Calculated properties

product complex of the gas-phase ligand exchange Sc(N(CH3)2)3 + AlH3 → ScH(N(CH3)2)2 + AlH2(N(CH3)2), total electron spin 0 by r²SCAN-D4//ωB97X-D3(BJ) (remark: not checked against measurements) → enthalpy change from the free reactants at 298 K -235.5 kJ/mol
beta-N4Si3 (P6_3/m, #176), nearest-neighbor B_Si–C_Si pair, ground-state structure at each charge state q by DD-r²SCAN (remark: not checked against measurements) → relaxation volume in charge state 0 -11.2 Å^3
anti-aligned van der Waals bilayer of PtSe2 with an AbC bottom layer and a CbA top layer, 1 GPa out-of-plane compression, bottom-to-top site notation, anions capitalized by HSE06-D3(BJ) on r²SCAN+rVV10 geometries (remark: not checked against measurements; sensitive to the layer spacing, which this method didn't relax) → energy (enthalpy) with respect to AbC AcB stacking 276.39 meV per unit cell
Al2Cu (I4/mcm, #140), N bound to the Cu vacancy by r2SCAN meta-GGA (remark: not checked against measurements) → log10 of the vacancy concentration per host atom required to trap 50% of the N at 100 °C -4.5, log10 of the vacancy concentration per host atom required to trap 50% of the N at 400 °C -3.0, log10 of the vacancy concentration per host atom required to trap 50% of the N at 800 °C -2.3
bare Si(100), with buckled dimers (p(2×2)), one impact of a neutral 15 eV Ar atom, incident along the normal, aimed at a point 0.1 Å from the highest Si atom, on a line that passes 0.10 Å from Si at the top and 1.82 Å from Si 1.4 Å below the top, slab at 0 K by r²SCAN molecular dynamics (remark: one trajectory, not a mean) → maximum penetration depth of Ar below the topmost surface atom (negative if above it) -0.37 Å, minimum projectile–Si separation during the impact 1.69 Å, peak recoil kinetic energy of any single Si atom in the slab 10.10 eV
CTa2 (P-3m1, #164), point defect Mo_Ta, rich limits from the elemental reference phases or the onset of spontaneous vacancy formation, neglecting secondary compound phases by optB86b-vdW on r²SCAN geometries (remark: not checked against measurements) → dissolution energy of Mo from bulk Mo (Ta-rich) 0.78 eV, dissolution energy of Mo from bulk Mo (C-rich) -0.21 eV
Al (Fm-3m, #225), Si randomly substituted for Al, N_defects/N_sites = 12.0/100 by r²SCAN on PBEsol geometries → Fermi-level DOS per atom 0.38 states/(eV atom)
hexagonal GaN, point defect O_i, charge -1, spin 1/2, about Cs symmetry, nucleus: Ga with 4 N at 1.95 to 1.99 Å, 4.31 Å from the atom with the most spin, mean of 2 alike by DD-PBE0 on HSE06 geometries (remark: this charge is never the stable one) → nuclear quadrupole coupling constant (NQCC) of gallium-69 12.9 MHz, integrated spin magnetization in the atom's Voronoi volume 0.002 electrons
clean Si(001)-2×1, reaction C2H4(g) → C2H4* (addition to dangling bonds; one C atom bonds to each site) at the two atoms of one dimer (bare Ge and bare Ge), 2.36 nm² cell by rev-vdW-DF2//r²SCAN+rVV10 (remark: not checked against measurements) → adsorption energy of the reactant before it reacts (negative values mean binding) -0.70 eV, reaction energy with the separated reactants as the zero of energy, to the product -1.12 eV
Pca2₁ HfO2 with Lu on 6.25% and Nb on 6.25% of the cation sites, fully relaxed Hf28Lu2Nb2O64 supercell, one special quasi-random structure by r²SCAN+rVV10 (remark: not checked against measurements) → ε∞ (mean) 4.82
lanthanum-doped wurtzite Al0.67Sc0.33N (16.7% of cation sites), (0001) film, in-plane biaxial strain -2%, a single quasi-random Al24Sc16La8N48 configuration by DFT-LDA (remark: the same calculation in r2SCAN+rVV10 missed its lab check) → basal-plane high-frequency permittivity ε∞,11, 3 ∥ c 6.44, εzz^∞ (z ∥ c) 6.57
an isolated pair of neutral Sb and Lu atoms, lowest electronic state found, head-on collision, by centre-of-mass energy by scalar-relativistic PBE0 (remark: not checked against measurements) → r_min(E = 1000 eV) 0.734 Å, r_min(E = 3000 eV) 0.541 Å